Calculated properties

pristine (-111) facet of m-HfO<sub>2</sub>, surface Hf atom (bonded to 6 O, and to Cl of the adsorbate; 1.3 Å below the adsorbate-free surface's top heavy atom; one of 2 alike) beside reacted Cl2 (split into Cl (on O) and Cl (on Hf)), at a coverage of 0.76/nm² by r2SCAN ΔSCF on r2SCAN+rVV10 geometries (remark: its lab check passed, but had no case like this; its calibration, in a metal, may not carry over; other products may be lower; less sure for a transition metal in a compound) => binding energy E<sub>b</sub> of the hafnium 4f7/2 level with respect to the vacuum level of the surface without adsorbates (calibrated to one measured line) 21.72 eV